First-principles data

crystal, symmetry, system, method, result
monoclinic CoPtCu10, C2/m, under 1.5 GPa, DFT-r2SCAN, longest distance from Pt to its first shell of neighbours 2.587 Å; change in volume -0.854 %
orthorhombic Na2PtSe2, Cmc21, uniaxial strain ∥ [010]: +1.2%, DFT-HSE06, longest distance from Pt to its first shell of neighbours 2.472 Å; mean transverse strain -0.374 %
orthorhombic CaPtPb2O6, Cmmm, uniaxial strain ∥ [100]: +1.5%, DFT-r2SCAN, longest distance from Pt to its first shell of neighbours 1.995 Å; mean transverse strain -0.472 %
PtNiGeSi, Pmm2, at 2.5 GPa, DFT-r2SCAN, longest distance from Pt to its first shell of neighbours 2.846 Å; change in volume -1.576 %
orthorhombic WCoPt, Imm2, uniaxial strain ∥ [010]: -2%, DFT-r2SCAN, longest distance from Pt to its first shell of neighbours 2.720 Å; mean transverse strain 0.822 %
monoclinic CoPt2Ni, P2/m, (001) in-plane biaxial strain of +2.4%, DFT-r2SCAN, longest distance from Pt to its first shell of neighbours 2.774 Å; strain normal to the (001) plane -1.534 %
monoclinic La4NiPt3Si4, C2, under 1 GPa, DFT-r2SCAN, longest distance from Pt to its first shell of neighbours 2.479 Å; change in volume -0.904 %
orthorhombic Ta2NiIrPt2Zn2, C222, (001) in-plane biaxial strain of -0.8%, DFT-r2SCAN, longest distance from Pt to its first shell of neighbours 2.836 Å; strain normal to the (001) plane 0.771 %
monoclinic Pt4Si3Ge, Pm, uniaxial strain ∥ [001]: -2%, DFT-r2SCAN, longest distance from Pt to its first shell of neighbours 3.017 Å; mean transverse strain 0.710 %
orthorhombic MoPt3, Pmmn, (100) in-plane biaxial strain of -0.8%, DFT-r2SCAN, longest distance from Pt to its first shell of neighbours 2.821 Å; strain normal to the (100) plane 0.656 %
monoclinic PtPdSe4, C2/m, (100) in-plane biaxial strain of -0.75%, r²SCAN+D3(BJ), longest distance from Pt to its first shell of neighbours 2.511 Å; strain normal to the (100) plane 1.323 %
monoclinic RhPt5, C2/m, uniaxial strain ∥ [100]: +3.6%, DFT-r2SCAN, longest distance from Pt to its first shell of neighbours 2.862 Å; mean transverse strain -1.311 %
orthorhombic Pt4AgTiCu4, Pmmm, under 10 GPa, DFT-r2SCAN, longest distance from Pt to its first shell of neighbours 2.827 Å; change in volume -4.550 %
MoPt2-type WPt2, -, -, DFT-r2SCAN, longest distance from Pt to its first shell of neighbours 2.813 Å